Calculated properties

HSE06 on r²SCAN+rVV10 geometries gives a freestanding (-111)-oriented monoclinic Hf0.5Zr0.5O2 (P21/c) thin film with a thickness of 4 cation layers (layered order with Hf and Zr each on every other plane, no surface passivation) (remark: not checked against measurements; the k-mesh can miss a band edge) a two-surface average ionization energy (IE) of 7.53 eV, an average electron affinity (EA) of the top and bottom surfaces of 2.41 eV and a calculated VBM–CBM gap (counting any surface states) of 5.13 eV.

r²SCAN+rVV10 gives a freestanding (110)-oriented monoclinic HfO2 (P21/c) thin film with a thickness of 8 cation layers (3 HF adsorbed on each surface per 38 Å² cell) (remark: the same calculation in HSE06 missed its lab check; sensitive to the arrangement of H; the k-mesh can miss a band edge) an E_vac − E_VBM(bulk) averaged over both surfaces of 8.02 eV.

r²SCAN+rVV10 predicts that a free-standing (001) slab of polar orthorhombic (Pca21) HfO2 with 6 cation layers (polar axis along c, 1×2 supercell (52 Å²) with 2 OH⁻ adsorbed on the positive surface and 2 H⁺ on the negative, 1 Si substituting for Hf in the negative surface's outermost cation layer) (remark: not checked against measurements; includes a lasting rearrangement of the host; sensitive to the arrangement of H; the k-mesh can miss a band edge) has an ionisation energy of the positively polarised face of 6.83 eV, an ionization energy (IE) at the face with negative polarization charge of 7.23 eV, an electron affinity of the positive polar surface of 2.45 eV, an E_ea (negatively polarised face) of 2.85 eV and a calculated VBM–CBM gap (counting any surface states) of 4.38 eV.

HSE06 on r²SCAN+rVV10 geometries predicts that a freestanding (100)-oriented antipolar Pbca ZrO2 thin film with a thickness of 6 cation layers (hkl in the 10.1 × 5.3 × 5.1 Å cell setting, 4 H2O/27 Å² adsorbed on each face) (remark: not checked against measurements; some molecules are loosely bound and turn easily; sensitive to the arrangement of H; the k-mesh can miss a band edge) has a two-surface average ionization energy (IE) of 8.70 eV, an average electron affinity (EA) of the top and bottom surfaces of 3.17 eV and a calculated VBM–CBM gap (counting any surface states) of 5.52 eV.